Q: What does r2SCAN give for Al3Au2Ba (space group No. 12)?
A: The minimum Au–Al interatomic distance is 2.54 Å and the minimum Ba–Au interatomic distance is 3.47 Å.

Task: estimate the r2SCAN result for Rh5NiFe2 (space group No. 139).
Answer: relative change in magnetic moment per unit volumetric strain, (dM/M)/(dV/V) 1.52 and bulk modulus 224 GPa